AgHg2BS4 in Pmn21, Tl substituting for Hg, 1 in 8 by LDA (remark: doubtful: the moment doesn't fit the electron count, so bands are partly filled on this k-mesh) -> total spin moment m_s of the cell 0.878 μB, maximum local spin moment 0.176 μB
Ga4Al2P5As in P3m1, neutral Ga vacancy (site 2 of 4), 36-atom cell by PBEsol+SOC (remark: doubtful) -> total spin moment m_s of the cell 0.952 μB
NiAu4Zn3 in P4/mmm, #123, neutral V(Au) (next to 6 Au, 4 Ni and 4 Zn), 32-site supercell by WC -> mean density of states in a window of roughly ±0.4 eV centred on E_F 0.478 states/eV per atom
HfP2S6 in Fdd2, #43, Si(P), substituted fraction x = 1/8 by HSE -> computed largest E_g near the Fermi energy 3.094 eV, computed electronic gap between occupied and empty levels 0.000 eV
(1 0 0)-oriented RhGa3 surface in P42/mnm, #136, 9.7 Å thin film by HSE -> mean density of states in a window of roughly ±0.2 eV centred on E_F 0.336 states/eV per atom
BaCa3O4 in Pm-3m, #221 by r²SCAN -> volume per atom 16.1 A^3/atom
(11-20)-oriented Co2NiSi3 surface in P-3m1, #164, 7.8 Å thin film by r²SCAN+rVV10 -> work function 4.94 eV
NiAs-type SnCu, Pd(Sn), substituted fraction x = 1/16 by r²SCAN+D3(BJ) -> mean density of states in a window of roughly ±0.4 eV centred on E_F 0.326 states/eV per atom